Calculated properties

Mg5CdS6 [P31m], temperature: 600, bands: hse06, doping: 21 / Boltzmann transport at a constant relaxation time (r²SCAN's bands fitted to HSE06's, with spin-orbit coupling) / peak power factor with holes at 600 K for 10 fs 32.7 μW/(cm K²) / peak power factor with holes at 600 K for 10 fs along the best axis 33.9 μW/(cm K²) / ratio of the best axis's peak power factor with holes at 600 K to the worst axis's at that doping 1.1
zinc-blende CdS [F-43m], temperature: 600, bands: hse06, doping: 21 / Boltzmann transport at a constant relaxation time (r²SCAN's bands fitted to HSE06's, with spin-orbit coupling) / peak power factor with holes at 600 K for 10 fs 46.5 μW/(cm K²) / peak power factor with holes at 600 K for 10 fs along the best axis 46.5 μW/(cm K²) / ratio of the best axis's peak power factor with holes at 600 K to the worst axis's at that doping 1.0